Simulation summary

Y3ZnSn3 in C2/m | r2SCAN | Zn–Sn nearest-neighbor distance: 2.70 Å | closest Sn–Sn contact distance: 2.99 Å | Y–Sn nearest-neighbor distance: 3.09 Å
V3Mo(PO4)6 in P1 | r2SCAN+U | P–O nearest-neighbor distance: 1.51 Å | V–O nearest-neighbor distance: 1.81 Å | Mo–O nearest-neighbor distance: 1.97 Å
Rb2GeBr4 in I4/mmm, no. 139 | r2SCAN+rVV10 | Ge–Br nearest-neighbor distance: 2.70 Å | Rb–Br nearest-neighbor distance: 3.36 Å
KSrInCl6 in P-31c, no. 163 | r2SCAN+rVV10 | In–Cl nearest-neighbor distance: 2.53 Å | Sr–Cl nearest-neighbor distance: 2.89 Å | K–Cl nearest-neighbor distance: 3.09 Å
Bi2GeO5 in Pnma, no. 62 | r2SCAN | Ge–O nearest-neighbor distance: 1.74 Å | Bi–O nearest-neighbor distance: 2.12 Å
Pb2RuCl8 in C2/m, no. 12 | r2SCAN+rVV10 | Ru–Cl nearest-neighbor distance: 2.27 Å | Pb–Cl nearest-neighbor distance: 2.75 Å
LiBaHf2F11 in I4/m, no. 87 | r2SCAN | Li–F nearest-neighbor distance: 1.94 Å | Hf–F nearest-neighbor distance: 2.00 Å | Ba–F nearest-neighbor distance: 2.82 Å
Mn3Al5 in I4/mmm | r2SCAN | Mn–Al nearest-neighbor distance: 2.63 Å
ScCu3 in R-3m, no. 166 | r2SCAN | closest Cu–Cu contact distance: 2.44 Å | Sc–Cu nearest-neighbor distance: 2.83 Å
Zr5InGa2 in I4/mcm, no. 140 | r2SCAN | closest Ga–Ga contact distance: 2.71 Å | Zr–Ga nearest-neighbor distance: 2.82 Å | Zr–In nearest-neighbor distance: 3.03 Å
La2Ni4AsP3 in P-4m2, no. 115 | r2SCAN | Ni–As nearest-neighbor distance: 2.34 Å | Ni–P nearest-neighbor distance: 2.34 Å | La–Ni nearest-neighbor distance: 3.07 Å
Sc6Ru5Si in Cmmm, no. 65 | r2SCAN | Sc–Ru nearest-neighbor distance: 2.73 Å | Sc–Si nearest-neighbor distance: 2.81 Å